DFT results

Si_Al (next to 3 As and 1 P) in In3Al3PAs5 (space group Pm) (1-in-6 replacement) was studied in HSE06 hybrid DFT, where its energy of substitution equals 2.14 eV.